Calculated properties

crystal & space group & system & lab value & functional & remark & result \\
\hline
hexagonal KGeAs & P6$_3$mc, #186 & (0001) facet & - & r2SCAN meta-GGA & - & surface energy σ 0.5 J m-2 \\
Y3BiS6 & P21/m & - & - & DD-r2SCANH with spin-orbit coupling & - & offset of the lowest direct gap above the band gap computed with DD-r²SCANH 0.05 eV \\
orthorhombic Ca$_2$Rh$_3$Sn$_5$ intermetallic & Cmc2$_1$, #36 & - & - & HSE06 hybrid DFT & - & theoretical electronic band gap 0.0 eV \\
triclinic ordered GeSe$_{0.25}$S$_{0.75}$ & P-1, #2 & start: r²SCAN & - & GW (G₀W₀@r2SCAN) & - & theoretical electronic band gap 1.8 eV \\
triclinic sodium gadolinium fluoride (NaGdF$_4$) & P1, #1 & - & - & r2SCAN meta-GGA & - & theoretical electronic band gap 6.3 eV \\
TlSbTe2 & R-3m & - & - & HSE06 hybrid DFT & - & E$_f$ -0.2 eV atom⁻¹ \\
CaPrCrO4 & Cmc21 & - & - & HSE06 hybrid DFT & 4f levels left out & theoretical electronic band gap 4.1 eV \\
orthorhombic indium selenide (InSe) & Pnnm, #58 & - & InSe (layered): band gap 1.29 eV (indirect) & HSE06 hybrid DFT & - & theoretical electronic band gap 1.6 eV \\
cubic ScCu$_3$ intermetallic & Pm-3m, #221 & (1 0 0) facet & - & the study of adsorption in BEEF-vdW (on RPBE's structures) & - & BEEF-vdW ensemble uncertainty in the S adsorption energy 0.23 eV \\
CdZn2O3 & Cmc21 & neutral O vacancy & - & r2SCAN meta-GGA & - & net magnetic moment of the vacancy supercell relative to the pristine supercell 0.00 Bohr magnetons \\
monoclinic calcium zirconium titanium oxide (Ca$_2$ZrTiO$_6$) & P2$_1$/m, #11 & - & - & r2SCAN meta-GGA & - & E$_f$ -3.5 eV atom⁻¹ \\
monoclinic SrMg$_3$Ga$_2$ intermetallic & C2/m, #12 & (2 0 -1) facet & - & r2SCAN meta-GGA & - & surface energy σ 0.8 J m-2 \\